Calculated properties

- Sb2SeTe2, neutral missing antimony atom (next to 6 Te) in a sheet, 35-atom supercell, referenced to the pure elements: MACE-MPA-0 (machine-learned potential) formation energy 0.97 eV